Relaxed structures from a DFT study of Mn substituting for Ni at the Σ5 (210)[001] symmetric tilt grain boundary in fluorite NiSi2

They can include metastable forms and reference structures, such as a clean host or a free molecule. Learned potentials proposed many of the starting structures, and made any amorphous part.

A slab (MnNi83Si168, net moment 2.7 μB), relaxed in r2SCAN with the first 42 atoms held:
252
Lattice="10.7722 0 0 5.3861 12.0437 0 0 0 38.74" pbc="T T F"
Si 4.012 5.509 17.195
Si 6.872 5.541 17.186
Si 9.374 5.605 17.165
Si 12.158 5.59 17.237
Si 12.091 11.531 17.195
Si 6.681 11.626 17.165
Si 9.465 11.612 17.237
Si 14.951 11.562 17.186
Ni 5.518 3.776 17.561
Ni 10.69 3.77 17.592
Ni 7.997 9.792 17.592
Ni 13.597 9.798 17.561
Si 9.658 1.778 18.172
Si 6.965 7.8 18.172
Si 6.601 1.78 18.279
Si 3.908 7.803 18.279
Si 2.777 2.06 18.673
Si 10.856 8.082 18.673
Si 12.164 4.05 19.293
Si 4.039 4.059 19.288
Ni 2.717 5.968 19.281
Si 9.471 10.072 19.293
Si 12.118 10.081 19.288
Ni 10.796 11.989 19.281
Si 9.286 4.133 19.361
Si 6.593 10.155 19.361
Si 6.804 3.947 19.474
Si 14.883 9.969 19.474
Ni 10.624 0.05 19.753
Ni 7.931 6.073 19.753
Si 1.223 1.742 20.458
Si 4.324 1.721 20.476
Ni 6.716 1.801 20.549
Si 9.167 1.834 20.487
Si 12.403 7.743 20.476
Ni 4.023 7.823 20.549
Si 9.302 7.764 20.458
Si 6.474 7.856 20.487
Ni 10.736 3.636 21.116
Ni 8.043 9.658 21.116
Ni 5.267 3.76 21.173
Ni 13.346 9.782 21.173
Si 9.637 1.856 6.536
Si 6.775 7.772 6.451
Si 1.248 1.795 6.642
Si 9.147 8.095 6.728
Ni 8.101 6.007 7.111
Ni 5.453 11.923 7.129
Si 7.024 10.159 7.436
Si 4.325 3.919 7.478
Si 9.459 4.119 7.507
Si 6.734 4.187 7.566
Si 12.184 10.247 7.616
Si 14.662 10.229 7.551
Ni 9.42 10.181 7.664
Ni 5.347 8.454 8.113
Ni 2.868 2.278 8.157
Ni 8.018 2.32 8.194
Ni 10.913 8.394 8.164
Si 4.125 0.394 8.554
Si 6.673 0.484 8.59
Si 12.103 6.621 8.611
Si 4.094 6.651 8.584
Si 9.402 0.525 8.745
Si 6.686 6.6 8.743
Si 9.537 6.593 8.738
Si 1.407 0.561 8.793
Mn 2.736 4.837 9.124
Ni 10.799 4.785 9.394
Ni 5.403 4.808 9.478
Ni 8.046 10.833 9.505
Ni 13.462 10.832 9.532
Si 1.345 2.936 9.804
Si 9.459 9.062 9.84
Si 4.13 2.909 9.928
Si 6.726 2.974 9.927
Si 9.437 2.999 9.88
Si 4.042 9.02 9.901
Si 6.723 9.017 9.884
Si 12.154 9 9.951
Ni 5.41 1.13 10.529
Ni 8.104 7.221 10.523
Ni 10.769 1.207 10.562
Ni 13.503 7.197 10.554
Si 9.455 5.413 11.118
Si 6.763 5.437 11.164
Si 12.11 5.44 11.172
Si 4.103 5.451 11.224
Si 9.448 11.432 11.164
Si 12.124 11.44 11.201
Si 6.722 11.455 11.176
Si 14.826 11.456 11.192
Ni 8.096 3.616 11.73
Ni 5.398 9.629 11.74
Ni 2.724 3.634 11.757
Ni 10.792 9.625 11.782
Si 4.056 1.806 12.295
Si 6.751 1.797 12.293
Si 9.436 1.824 12.325
Si 1.363 1.852 12.308
Si 4.062 7.833 12.317
Si 12.145 7.824 12.314
Si 6.768 7.852 12.309
Si 9.425 7.851 12.312
Ni 2.707 0.048 12.957
Ni 8.089 0.037 12.986
Ni 5.427 6.069 12.984
Ni 10.777 6.06 12.953
Si 6.752 4.251 13.52
Si 9.446 4.259 13.512
Si 6.757 10.284 13.519
Si 14.818 10.27 13.524
Si 4.061 4.253 13.568
Si 12.137 4.254 13.555
Si 9.441 10.282 13.566
Si 12.129 10.267 13.583
Ni 5.41 2.426 14.062
Ni 10.78 2.452 14.092
Ni 13.487 8.446 14.087
Ni 8.085 8.479 14.1
Si 9.429 0.668 14.747
Si 9.45 6.714 14.749
Si 1.376 0.692 14.752
Si 4.037 0.678 14.776
Si 6.755 0.651 14.758
Si 4.068 6.672 14.755
Si 6.749 6.691 14.753
Si 12.114 6.694 14.771
Ni 8.1 4.901 15.275
Ni 5.402 10.926 15.273
Ni 2.704 4.899 15.355
Ni 10.778 10.926 15.369
Si 4.08 3.055 15.938
Si 6.771 3.057 15.854
Si 9.426 3.098 15.856
Si 4.081 9.078 15.861
Si 6.728 9.122 15.859
Si 12.156 9.079 15.944
Si 12.108 3.089 15.953
Si 9.414 9.111 15.955
Ni 2.689 1.306 16.556
Ni 8.095 1.276 16.565
Ni 5.404 7.294 16.564
Ni 10.767 7.327 16.552
Si 12.157 5.448 21.507
Si 4.002 5.647 21.488
Si 9.464 11.471 21.508
Si 12.081 11.669 21.488
Si 9.383 5.471 21.585
Si 6.69 11.493 21.585
Si 6.712 5.463 21.666
Si 14.791 11.485 21.666
Ni 2.716 1.215 22.197
Ni 10.795 7.237 22.196
Ni 8.157 1.228 22.425
Ni 5.464 7.25 22.425
Si 1.356 3.01 22.842
Si 6.722 3.005 22.783
Si 9.435 9.033 22.842
Si 14.801 9.027 22.783
Si 4.016 3.032 22.877
Si 9.463 3.026 22.933
Si 6.77 9.048 22.933
Si 12.095 9.054 22.877
Ni 8.104 4.831 23.442
Ni 2.672 4.867 23.364
Ni 5.411 10.853 23.442
Ni 10.752 10.888 23.364
Si 1.389 0.595 24.017
Si 4.038 0.619 24.007
Si 9.468 6.618 24.016
Si 12.117 6.641 24.006
Si 6.737 0.59 24.079
Si 9.473 0.591 24.11
Si 4.043 6.612 24.078
Si 6.78 6.613 24.109
Ni 5.387 2.394 24.643
Ni 13.466 8.416 24.643
Ni 10.85 2.388 24.691
Ni 8.157 8.41 24.69
Si 4.048 4.213 25.195
Si 6.739 4.18 25.232
Si 9.46 4.191 25.241
Si 12.16 4.219 25.221
Si 6.767 10.213 25.241
Si 9.467 10.241 25.221
Si 12.127 10.235 25.195
Si 14.818 10.202 25.232
Ni 10.803 6.004 25.789
Ni 8.11 12.026 25.79
Ni 5.393 5.978 25.869
Ni 13.472 12 25.869
Si 4.072 1.769 26.446
Si 12.151 7.79 26.445
Si 1.395 1.757 26.468
Si 6.737 1.776 26.458
Si 9.444 1.756 26.452
Si 4.044 7.798 26.458
Si 6.751 7.777 26.452
Si 9.474 7.779 26.468
Ni 2.746 3.576 27.003
Ni 8.096 3.55 27.009
Ni 5.403 9.572 27.009
Ni 10.825 9.598 27.003
Si 9.424 5.381 27.587
Si 12.162 5.386 27.581
Si 6.731 11.402 27.587
Si 9.469 11.407 27.581
Si 6.748 5.339 27.677
Si 4.069 5.362 27.678
Si 12.148 11.384 27.678
Si 14.827 11.361 27.678
Ni 10.784 1.12 28.191
Ni 5.409 1.158 28.22
Ni 8.091 7.142 28.191
Ni 13.488 7.18 28.22
Si 1.337 2.936 28.802
Si 9.416 8.957 28.802
Si 4.051 2.943 28.889
Si 9.451 2.912 28.853
Si 6.758 8.934 28.853
Si 12.13 8.965 28.889
Si 6.77 2.966 28.961
Si 4.077 8.988 28.96
Ni 10.787 4.751 29.221
Ni 8.094 10.773 29.221
Ni 5.402 4.742 29.411
Ni 13.481 10.763 29.411
Si 3.985 0.489 29.996
Si 6.825 0.529 30.021
Si 12.064 6.511 29.995
Si 4.132 6.551 30.021
Si 9.498 0.49 30.105
Si 6.805 6.512 30.105
Si 1.238 0.382 30.211
Si 9.317 6.404 30.211
Ni 2.581 2.252 30.549
Ni 10.66 8.274 30.549
Ni 8.193 2.322 30.627
Ni 5.5 8.344 30.627
Si 9.596 4.099 31.179
Si 12.043 4.114 31.16
Si 6.903 10.121 31.179
Si 9.35 10.135 31.161
Si 4.048 4.039 31.254
Si 12.127 10.061 31.254
Ni 2.7 5.902 31.626
Ni 10.78 11.924 31.626
Si 6.529 1.87 32.075
Si 3.835 7.893 32.075
Si 4.156 1.774 32.236
Si 12.234 7.795 32.237

A slab (MnNi83Si168, net moment 2.6 μB), relaxed in r2SCAN with the first 42 atoms held:
252
Lattice="10.7722 0 0 5.3861 12.0437 0 0 0 38.74" pbc="T T F"
Si 4.012 5.509 17.195
Si 6.872 5.541 17.186
Si 9.374 5.605 17.165
Si 12.158 5.59 17.237
Si 12.091 11.531 17.195
Si 6.681 11.626 17.165
Si 9.465 11.612 17.237
Si 14.951 11.562 17.186
Ni 5.518 3.776 17.561
Ni 10.69 3.77 17.592
Ni 7.997 9.792 17.592
Ni 13.597 9.798 17.561
Si 9.658 1.778 18.172
Si 6.965 7.8 18.172
Si 6.601 1.78 18.279
Si 3.908 7.803 18.279
Si 2.777 2.06 18.673
Si 10.856 8.082 18.673
Si 12.164 4.05 19.293
Si 4.039 4.059 19.288
Ni 2.717 5.968 19.281
Si 9.471 10.072 19.293
Si 12.118 10.081 19.288
Ni 10.796 11.989 19.281
Si 9.286 4.133 19.361
Si 6.593 10.155 19.361
Si 6.804 3.947 19.474
Si 14.883 9.969 19.474
Ni 10.624 0.05 19.753
Ni 7.931 6.073 19.753
Si 1.223 1.742 20.458
Si 4.324 1.721 20.476
Ni 6.716 1.801 20.549
Si 9.167 1.834 20.487
Si 12.403 7.743 20.476
Ni 4.023 7.823 20.549
Si 9.302 7.764 20.458
Si 6.474 7.856 20.487
Ni 10.736 3.636 21.116
Ni 8.043 9.658 21.116
Ni 5.267 3.76 21.173
Ni 13.346 9.782 21.173
Si 6.762 7.694 6.385
Si 9.953 1.651 6.643
Si 9.064 8.194 6.784
Ni 8.1 6.015 7.086
Si 11.61 3.268 7.306
Ni 5.345 11.509 7.281
Si 6.731 4.182 7.535
Si 9.365 4.152 7.467
Si 7.179 10.083 7.455
Si 14.305 10.164 7.485
Si 4.361 3.995 7.568
Ni 2.337 4.865 7.734
Ni 9.519 10.254 7.676
Si 11.943 10.332 7.701
Mn 5.241 8.554 7.944
Ni 8.098 2.349 8.16
Ni 2.834 2.374 8.196
Ni 10.835 8.342 8.25
Si 3.95 6.489 8.54
Si 4.086 0.452 8.558
Si 1.393 0.578 8.649
Si 6.684 0.596 8.639
Si 9.521 6.534 8.736
Si 6.656 6.647 8.705
Si 12.163 6.622 8.697
Si 9.393 0.505 8.789
Ni 10.891 4.706 9.304
Ni 5.464 4.836 9.475
Ni 8.089 10.83 9.526
Ni 13.37 10.876 9.549
Si 1.409 2.926 9.915
Si 6.777 2.994 9.909
Si 9.458 2.981 9.901
Si 6.715 9.007 9.863
Si 9.447 9.053 9.916
Si 14.76 9.064 9.902
Si 4.091 3.021 9.954
Si 12.13 9.012 9.983
Ni 5.389 1.207 10.522
Ni 8.118 7.195 10.514
Ni 13.496 7.218 10.544
Ni 10.782 1.187 10.58
Si 4.059 5.434 11.136
Si 9.492 5.389 11.074
Si 12.153 5.418 11.1
Si 6.779 5.438 11.179
Si 14.818 11.449 11.18
Si 6.738 11.455 11.157
Si 9.458 11.467 11.173
Si 12.075 11.487 11.232
Ni 8.127 3.62 11.739
Ni 5.401 9.636 11.741
Ni 2.709 3.632 11.783
Ni 10.79 9.641 11.818
Si 1.359 1.831 12.34
Si 4.06 1.819 12.307
Si 6.756 1.818 12.299
Si 9.451 1.82 12.34
Si 4.059 7.837 12.302
Si 6.752 7.834 12.285
Si 12.153 7.834 12.326
Si 9.427 7.851 12.313
Ni 10.793 6.052 12.907
Ni 2.72 0.049 12.969
Ni 8.09 0.037 12.986
Ni 5.391 6.052 12.957
Si 6.753 4.257 13.508
Si 9.46 4.263 13.519
Si 6.759 10.289 13.509
Si 14.82 10.269 13.522
Si 4.053 4.255 13.574
Si 12.134 4.26 13.566
Si 9.429 10.276 13.58
Si 12.137 10.266 13.595
Ni 5.417 2.433 14.073
Ni 10.785 2.453 14.115
Ni 13.499 8.446 14.095
Ni 8.066 8.463 14.086
Si 9.43 0.666 14.749
Si 6.726 6.681 14.739
Si 9.455 6.706 14.723
Si 1.379 0.689 14.758
Si 4.046 0.68 14.782
Si 6.753 0.651 14.762
Si 4.069 6.667 14.75
Si 12.116 6.691 14.756
Ni 8.096 4.906 15.273
Ni 5.404 10.924 15.274
Ni 2.701 4.901 15.368
Ni 10.778 10.919 15.374
Si 4.082 3.059 15.937
Si 6.774 3.059 15.857
Si 9.422 3.101 15.861
Si 4.084 9.077 15.864
Si 6.726 9.116 15.854
Si 9.405 9.105 15.948
Si 12.16 9.078 15.946
Si 12.11 3.09 15.961
Ni 10.767 7.324 16.539
Ni 2.693 1.307 16.557
Ni 8.096 1.275 16.568
Ni 5.404 7.291 16.568
Si 12.157 5.448 21.507
Si 4.002 5.647 21.487
Si 9.464 11.471 21.508
Si 12.081 11.669 21.487
Si 9.384 5.471 21.585
Si 6.691 11.493 21.586
Si 6.712 5.463 21.666
Si 14.791 11.485 21.665
Ni 2.716 1.215 22.196
Ni 10.795 7.237 22.195
Ni 8.157 1.228 22.425
Ni 5.465 7.25 22.425
Si 1.356 3.01 22.842
Si 6.722 3.005 22.782
Si 9.435 9.033 22.842
Si 14.801 9.026 22.782
Si 4.016 3.032 22.876
Si 9.464 3.026 22.934
Si 6.771 9.047 22.934
Si 12.096 9.053 22.877
Ni 8.105 4.831 23.442
Ni 2.673 4.866 23.364
Ni 5.411 10.852 23.442
Ni 10.752 10.888 23.364
Si 1.389 0.595 24.016
Si 4.038 0.619 24.006
Si 9.469 6.617 24.016
Si 12.117 6.641 24.006
Si 6.737 0.59 24.079
Si 9.473 0.59 24.109
Si 4.044 6.611 24.078
Si 6.781 6.612 24.109
Ni 5.387 2.393 24.643
Ni 13.467 8.415 24.643
Ni 10.851 2.387 24.691
Ni 8.158 8.409 24.69
Si 4.049 4.212 25.195
Si 6.74 4.18 25.232
Si 9.461 4.19 25.241
Si 12.161 4.217 25.221
Si 6.768 10.212 25.241
Si 9.468 10.24 25.221
Si 12.128 10.234 25.195
Si 14.819 10.201 25.232
Ni 10.804 6.003 25.789
Ni 8.11 12.024 25.789
Ni 5.394 5.977 25.869
Ni 13.473 11.999 25.869
Si 4.073 1.767 26.445
Si 12.152 7.789 26.445
Si 1.395 1.755 26.468
Si 6.737 1.775 26.458
Si 9.445 1.754 26.452
Si 4.045 7.796 26.458
Si 6.752 7.776 26.452
Si 9.475 7.778 26.468
Ni 8.097 3.549 27.009
Ni 2.747 3.575 27.003
Ni 5.404 9.571 27.009
Ni 10.826 9.597 27.003
Si 9.425 5.379 27.587
Si 12.163 5.384 27.581
Si 6.732 11.401 27.587
Si 9.47 11.406 27.581
Si 6.749 5.338 27.677
Si 4.07 5.361 27.678
Si 12.148 11.383 27.678
Si 14.829 11.359 27.678
Ni 10.786 1.118 28.191
Ni 5.409 1.157 28.22
Ni 8.092 7.14 28.191
Ni 13.489 7.179 28.22
Si 1.338 2.934 28.802
Si 9.417 8.956 28.802
Si 4.052 2.941 28.889
Si 9.452 2.911 28.853
Si 6.759 8.933 28.853
Si 12.131 8.963 28.889
Si 6.771 2.965 28.96
Si 4.078 8.987 28.96
Ni 10.789 4.749 29.22
Ni 8.096 10.771 29.221
Ni 5.403 4.74 29.411
Ni 13.482 10.762 29.411
Si 3.986 0.488 29.996
Si 6.826 0.527 30.021
Si 4.133 6.55 30.021
Si 12.065 6.509 29.995
Si 9.499 0.489 30.105
Si 6.806 6.511 30.105
Si 1.239 0.379 30.211
Si 9.319 6.402 30.211
Ni 2.582 2.251 30.549
Ni 10.662 8.272 30.549
Ni 8.194 2.321 30.626
Ni 5.501 8.343 30.626
Si 9.597 4.097 31.178
Si 12.043 4.113 31.161
Si 6.905 10.119 31.18
Si 9.351 10.133 31.161
Si 4.048 4.038 31.254
Si 12.127 10.059 31.253
Ni 2.701 5.901 31.626
Ni 10.78 11.922 31.626
Si 6.529 1.87 32.075
Si 3.837 7.89 32.075
Si 4.156 1.772 32.237
Si 12.236 7.794 32.236

A slab (MnNi83Si168), relaxed in r2SCAN with the first 42 atoms held:
252
Lattice="10.7722 0 0 5.3861 12.0437 0 0 0 38.74" pbc="T T F"
Si 4.012 5.509 17.195
Si 6.872 5.541 17.186
Si 9.374 5.605 17.165
Si 12.158 5.59 17.237
Si 12.091 11.531 17.195
Si 6.681 11.626 17.165
Si 9.465 11.612 17.237
Si 14.951 11.562 17.186
Ni 5.518 3.776 17.561
Ni 10.69 3.77 17.592
Ni 7.997 9.792 17.592
Ni 13.597 9.798 17.561
Si 9.658 1.778 18.172
Si 6.965 7.8 18.172
Si 6.601 1.78 18.279
Si 3.908 7.803 18.279
Si 2.777 2.06 18.673
Si 10.856 8.082 18.673
Si 12.164 4.05 19.293
Si 4.039 4.059 19.288
Ni 2.717 5.968 19.281
Si 9.471 10.072 19.293
Si 12.118 10.081 19.288
Ni 10.796 11.989 19.281
Si 9.286 4.133 19.361
Si 6.593 10.155 19.361
Si 6.804 3.947 19.474
Si 14.883 9.969 19.474
Ni 10.624 0.05 19.753
Ni 7.931 6.073 19.753
Si 1.223 1.742 20.458
Si 4.324 1.721 20.476
Ni 6.716 1.801 20.549
Si 9.167 1.834 20.487
Si 12.403 7.743 20.476
Ni 4.023 7.823 20.549
Si 9.302 7.764 20.458
Si 6.474 7.856 20.487
Ni 10.736 3.636 21.116
Ni 8.043 9.658 21.116
Ni 5.267 3.76 21.173
Ni 13.346 9.782 21.173
Si 9.519 1.739 6.509
Si 6.821 7.759 6.506
Si 1.124 2.014 6.761
Si 9.195 8.044 6.766
Ni 8.137 5.955 7.137
Ni 5.446 11.973 7.136
Si 9.697 4.138 7.479
Si 6.625 4.196 7.549
Si 7.008 10.156 7.477
Si 14.701 10.217 7.548
Si 4.101 4.177 7.629
Si 12.177 10.2 7.631
Ni 12.169 4.108 7.697
Ni 9.487 10.136 7.7
Ni 8.038 2.371 8.143
Ni 5.342 8.392 8.143
Ni 2.888 2.254 8.202
Ni 10.965 8.274 8.203
Si 12.219 6.391 8.549
Si 4.141 0.371 8.551
Si 6.698 0.513 8.591
Si 4.003 6.532 8.588
Si 1.442 0.541 8.798
Si 9.409 0.557 8.764
Si 6.714 6.58 8.765
Si 9.52 6.562 8.798
Ni 5.394 4.839 9.513
Ni 10.762 4.782 9.517
Ni 8.069 10.803 9.515
Ni 13.472 10.862 9.513
Si 1.409 3.006 9.841
Si 9.489 9.029 9.843
Si 6.738 3.007 9.899
Si 9.412 2.984 9.895
Si 4.044 9.029 9.899
Si 6.718 9.006 9.894
Si 4.094 2.992 9.952
Si 12.172 9.013 9.952
Ni 5.423 1.169 10.507
Ni 13.502 7.19 10.507
Ni 10.792 1.21 10.558
Ni 8.099 7.232 10.558
Si 4.044 5.434 11.184
Si 6.761 5.442 11.184
Si 9.428 5.427 11.175
Si 12.161 5.43 11.155
Si 6.735 11.448 11.174
Si 9.468 11.451 11.155
Si 12.123 11.456 11.185
Si 14.84 11.464 11.184
Ni 8.085 3.612 11.747
Ni 5.392 9.634 11.747
Ni 2.723 3.621 11.784
Ni 10.802 9.643 11.785
Si 1.362 1.839 12.322
Si 4.072 1.803 12.291
Si 6.748 1.801 12.296
Si 9.443 1.827 12.322
Si 4.055 7.822 12.296
Si 6.75 7.849 12.323
Si 12.151 7.824 12.291
Si 9.441 7.862 12.322
Ni 2.72 0.042 12.957
Ni 8.093 0.036 12.977
Ni 5.4 6.058 12.978
Ni 10.799 6.064 12.958
Si 6.737 4.249 13.523
Si 9.454 4.261 13.517
Si 6.761 10.283 13.517
Si 14.816 10.271 13.523
Si 4.058 4.247 13.581
Si 12.136 4.255 13.565
Si 9.443 10.277 13.565
Si 12.137 10.27 13.581
Ni 5.41 2.418 14.076
Ni 10.777 2.452 14.102
Ni 13.489 8.441 14.076
Ni 8.084 8.474 14.103
Si 1.379 0.691 14.747
Si 9.43 0.666 14.745
Si 6.737 6.688 14.745
Si 9.457 6.713 14.747
Si 6.757 0.646 14.756
Si 4.04 0.672 14.778
Si 4.064 6.669 14.755
Si 12.119 6.694 14.778
Ni 8.098 4.904 15.272
Ni 5.404 10.926 15.271
Ni 2.702 4.898 15.369
Ni 10.781 10.919 15.369
Si 4.08 3.054 15.94
Si 6.773 3.056 15.857
Si 9.422 3.098 15.859
Si 4.08 9.078 15.856
Si 6.728 9.12 15.859
Si 12.159 9.076 15.94
Si 12.106 3.088 15.955
Si 9.412 9.11 15.955
Ni 2.688 1.305 16.555
Ni 8.096 1.273 16.565
Ni 5.403 7.295 16.565
Ni 10.767 7.327 16.555
Si 12.153 5.452 21.504
Si 4.003 5.649 21.489
Si 9.465 11.469 21.508
Si 12.078 11.667 21.482
Si 9.384 5.472 21.587
Si 6.69 11.492 21.585
Si 6.711 5.463 21.666
Si 14.793 11.484 21.666
Ni 2.718 1.212 22.193
Ni 10.792 7.24 22.2
Ni 8.153 1.224 22.423
Ni 5.465 7.25 22.424
Si 1.36 3.01 22.836
Si 6.722 3.007 22.78
Si 9.431 9.032 22.849
Si 14.8 9.023 22.785
Si 4.012 3.036 22.872
Si 9.458 3.025 22.928
Si 6.771 9.044 22.938
Si 12.098 9.052 22.882
Ni 8.103 4.834 23.44
Ni 2.671 4.872 23.351
Ni 5.413 10.848 23.441
Ni 10.752 10.886 23.367
Si 1.39 0.59 24.011
Si 4.036 0.618 24.007
Si 9.462 6.621 24.02
Si 12.12 6.643 24.009
Si 6.736 0.59 24.078
Si 9.473 0.584 24.105
Si 4.046 6.61 24.081
Si 6.775 6.613 24.115
Ni 5.382 2.4 24.629
Ni 13.471 8.412 24.649
Ni 10.851 2.381 24.667
Ni 8.149 8.411 24.704
Si 4.045 4.221 25.196
Si 6.733 4.188 25.235
Si 9.473 4.192 25.225
Si 12.152 4.221 25.202
Si 9.468 10.24 25.224
Si 12.136 10.235 25.201
Si 14.822 10.197 25.237
Si 6.759 10.212 25.251
Ni 10.803 6.006 25.786
Ni 8.107 12.024 25.791
Ni 5.388 5.978 25.872
Ni 13.481 11.999 25.876
Si 4.06 1.782 26.431
Si 6.736 1.77 26.42
Si 9.463 1.752 26.438
Si 1.384 1.756 26.455
Si 4.047 7.788 26.479
Si 6.737 7.769 26.47
Si 9.482 7.782 26.469
Si 12.157 7.785 26.453
Ni 8.114 3.544 26.976
Ni 2.718 3.582 26.967
Ni 5.396 9.582 27.026
Ni 10.834 9.599 27
Si 9.411 5.388 27.576
Si 12.173 5.393 27.581
Si 6.734 11.411 27.594
Si 9.466 11.399 27.58
Si 4.098 5.33 27.734
Si 6.725 5.326 27.713
Si 12.151 11.386 27.695
Si 14.822 11.367 27.698
Ni 5.402 1.14 28.174
Ni 10.792 1.13 28.195
Ni 8.099 7.16 28.193
Ni 13.489 7.184 28.24
Si 1.356 2.943 28.8
Si 6.771 2.927 28.824
Si 9.454 2.917 28.829
Si 4.034 2.958 28.843
Si 9.415 8.98 28.789
Si 6.754 8.948 28.868
Si 12.129 8.973 28.895
Si 4.069 8.991 28.983
Ni 10.781 4.752 29.209
Ni 8.098 10.796 29.242
Ni 13.464 10.779 29.435
Mn 5.44 4.675 29.522
Si 3.991 0.547 29.988
Si 12.056 6.516 29.994
Si 9.506 0.505 30.096
Si 6.769 0.595 30.06
Si 4.125 6.52 30.051
Si 6.779 6.504 30.074
Si 1.249 0.414 30.231
Si 9.309 6.413 30.211
Ni 10.647 8.268 30.533
Ni 2.594 2.287 30.567
Ni 8.2 2.358 30.599
Ni 5.497 8.351 30.647
Si 3.905 4.098 31.224
Si 9.587 4.12 31.157
Si 12.013 4.125 31.169
Si 6.887 10.131 31.189
Si 9.343 10.113 31.158
Si 6.32 3.45 31.25
Si 12.075 10.062 31.269
Ni 10.715 11.889 31.621
Ni 13.411 5.939 31.672
Si 3.833 7.87 32.095
Si 4.418 1.855 32.191
Si 12.211 7.835 32.257
